DFT results

Pca2₁ Hf0.25Zr0.75O2 with 12.5% La on cation sites, compensated by vacancies on 3.12% of O sites, no applied stress, one SQS realization with cell contents Zr21Hf7La4O62 / r2SCAN+rVV10 (remark: not checked against measurements; the polar phase is strongly distorted) / Hill bulk modulus 195 GPa / Hill shear modulus 83 GPa